DFT results

r2SCAN with HSE06 band edges predicts that P at the Si position in pseudowollastonite (calcium metasilicate) (#15) (8f position, fractional coordinates 0.21, 0.46, 0.12, synthesis conditions most favouring the defect) has a formation energy E_f of the defect with charge +1 for a Fermi level at the top of the valence band of -3.16 eV and a formation energy E_f of the defect with charge -1 for a Fermi level at the top of the valence band of 6.38 eV.

HSE06 predicts that the (011) surface plane of monoclinic NaCa2IO6 (#14) (a half-occupied layer of Na termination above O, from the bulk band edges) has an ionisation energy of 6.1 eV.

HSE06 predicts that a P monovacancy in orthorhombic magnesium silicon phosphide (#33) (site at 0.1 0.15 0.4, multiplicity 4, Wyckoff letter a) (remark: further charges may be stable) has a (0/-) level relative to the valence band maximum of 1.50 eV and a (0/-) level's depth below the conduction band minimum of 1.05 eV.

r2SCAN gives the (100) surface plane of orthorhombic HfPdSb (#62) (Hf termination above Pd) an outward displacement of the outermost Hf atoms relative to the slab centre of -0.49 Å.